Mg$_{3}$N$_{4}$SiSr (No. 88); r2SCANh; magnetization M 0.00 μB per atom
Al$_{4}$CN$_{3}$Ti$_{8}$ (No. 164); r2SCAN, from the optical spectrum; Drude plasma frequency 3.21 eV